Calculated properties

Crystal	Symmetry	Functional	Mean free path of electrons at 300 K [nm]
tetragonal Ga2Nb3Tc4	I4/mmm	phonons alone in PBEsol, at 300 K	13.1
cubic CaH6NaNi2	Fm-3m	phonons alone in PBEsol, at 300 K	73.9